Calculated properties

At the r2SCAN+rVV10 level, Pca2_1 Hf$_{0.5}$Zr$_{0.5}$O$_{2}$:W with 6.25% W and 3.12% charge-compensating vacancies, both on the cation sublattice (zero stress, one Zr$_{15}$Hf$_{14}$W$_{2}$O$_{64}$ special quasirandom structure (SQS)) shows a mean Bader charge of W of 3.13 e, a mean Bader charge of Hf of 2.73 e, a mean Bader charge of Zr of 2.69 e and a mean Bader charge of O of -1.32 e.
At the r2SCAN+rVV10 level, Pbca-phase HfO$_{2}$:W (W on 6.25% of cation sites) with compensating cation vacancies on 3.12% of cation sites (zero stress, one Hf$_{29}$W$_{2}$O$_{64}$ special quasirandom structure (SQS)) shows a mean Bader charge of W of 3.12 e, a mean Bader charge of Hf of 2.73 e and a mean Bader charge of O of -1.33 e.
According to DFT (r2SCAN), WSi$_{2}$ (I4/mmm, tetragonal) has a mean Bader charge of W of 0.09 e and a mean Bader charge of Si of -0.05 e.